Computed values

We ran r2SCAN+rVV10 on a (01-11)-oriented Al1 Mg1 S5 Sc1 Zn1 surface [P3m1] and found that its surface energy per unit area is 0.73 J m⁻².
When a (11-20)-oriented ordered Mg0.125Hg0.875Te surface [R3m] is calculated with r2SCAN+rVV10, the surface energy per unit area is 0.29 J m⁻².
We ran r2SCAN+rVV10 on the (101) surface of LiHg2GaS4 [I-4] (remark: may be polar) and found that its surface energy per unit area is 0.59 J m⁻².
We ran r2SCAN+rVV10 on the (0001) surface of CuCr2S3Br [R-3m] and found that its surface energy per unit area is 0.84 J m⁻².
When the (103) surface of ThCr2Ge2 [I4/mmm] is calculated with PBEsol, the surface energy per unit area is 1.46 J m⁻².
When a (021)-oriented LiOH·H2O surface [C2/m] is calculated with r2SCAN+rVV10, the surface energy per unit area is 0.46 J m⁻².
When a (110)-oriented Cu3Au-type VPt3 surface is calculated with LDA, the surface energy per unit area is 2.56 J m⁻².
We ran r2SCAN on a (213)-oriented Cu1 Mn2 N4 W1 surface [I-4] and found that its surface energy per unit area is 1.61 J m⁻².
When a (110)-oriented B2 Ir5 Sc2 Sn1 surface [P4/mbm] is calculated with r2SCAN, the surface energy per unit area is 1.88 J m⁻².
We ran r2SCAN on a (012)-oriented Co1 Si1 surface [P21/c] (non-spin-polarized) and found that its surface energy per unit area is 2.10 J m⁻².
When a (11-20)-oriented Li2 Nb1 O3 surface [R-3c] is calculated with r2SCAN, the surface energy per unit area is 1.08 J m⁻².
When the (102) surface of CaCuN [P42/mmc] is calculated with r2SCAN, the surface energy per unit area is 1.40 J m⁻².
We ran r2SCAN on the (100) surface of TaNb3Be4B4 [P42cm] and found that its surface energy per unit area is 3.61 J m⁻².
When a (100)-oriented Ag1 C2 F12 Fe2 O4 Sn1 surface [C2/m] is calculated with r2SCAN+rVV10 (remark: perhaps lowered by a distortion), the surface energy per unit area is 0.52 J m⁻².
We ran r2SCAN on a (111)-oriented F6 Fr2 Rb1 Sc1 surface [Fm-3m] (remark: perhaps lowered by a distortion) and found that its surface energy per unit area is 0.64 J m⁻².
We ran r2SCAN+rVV10 on a (10-14)-oriented As1 Sb1 Sn1 Zn1 surface [R3m] and found that its surface energy per unit area is 0.62 J m⁻².
We ran r2SCAN on a (211)-oriented rock-salt CrN surface (remark: may be polar) and found that its surface energy per unit area is 3.11 J m⁻².
We ran r2SCAN on a (100)-oriented Cs1 In1 Pt2 surface [C2/c] and found that its surface energy per unit area is 0.10 J m⁻².
We ran r2SCAN on a (010)-oriented Bi1 Nb5 Ta1 W1 surface [Pmm2] and found that its surface energy per unit area is 2.00 J m⁻².
When the (001) surface of Mn4NiIr2Ga [I-4m2] is calculated with r2SCAN, the surface energy per unit area is 1.97 J m⁻².
When the (10-10) surface of Cs2SrCdI6 [P-3m1] is calculated with r2SCAN+rVV10, the surface energy per unit area is 0.13 J m⁻².
We ran r2SCAN+rVV10 on a (010)-oriented α-RhBi2 surface and found that its surface energy per unit area is 1.02 J m⁻².
We ran r2SCAN on the (100) surface of Ti4Mn2InAl [P-4m2] and found that its surface energy per unit area is 1.81 J m⁻².
When a (01-11)-oriented Li2 S1 surface [P-3m1] is calculated with r2SCAN (remark: perhaps lowered by a distortion), the surface energy per unit area is 0.29 J m⁻².
When a (310)-oriented Ni2SiO4 spinel surface is calculated with r2SCAN+U, the surface energy per unit area is 1.91 J m⁻².
When a (201)-oriented Fe8 Nb3 Zr1 surface [P-4m2] is calculated with r2SCAN, the surface energy per unit area is 2.67 J m⁻².
When a (001)-oriented Co2 Mg4 Pd5 Sb4 surface [P-42m] is calculated with r2SCAN, the surface energy per unit area is 0.98 J m⁻².
When the (10-1) surface of Ag3F8 [P21/c] is calculated with r2SCAN, the surface energy per unit area is 0.31 J m⁻².
When a (110)-oriented ordered Mg0.5Zn0.5Te surface [I-42d] is calculated with r2SCAN, the surface energy per unit area is 0.34 J m⁻².
When a (10-11)-oriented Ba6 Ir5 Ni5 O30 Rb4 surface [R-3m] is calculated with r2SCAN, the surface energy per unit area is 0.69 J m⁻².
We ran r2SCAN on a (0001)-oriented Au1 Ni2 Pd2 surface [P-3m1] and found that its surface energy per unit area is 1.26 J m⁻².
When a (001)-oriented Li2 P3 S1 Sc3 surface [P4/mmm] is calculated with r2SCAN, the surface energy per unit area is 0.49 J m⁻².